Computed values

Sc2RuCu (space group Fm-3m); r²SCAN; ΔH_f: -0.5 eV/atom
ZrPd2Ga (space group P63/mmc); r²SCAN; volume per atom: 17 Å³ per atom
Ir6CdAl5 (space group Cmmm); GGA-PBEsol; DOS near E_F (about ±0.4 eV): 0.166 states/eV per atom
TaS2, two-dimensional structure; rev-vdW-DF2; lowest zone-center optical phonon frequency (negative if imaginary): 221.0 1/cm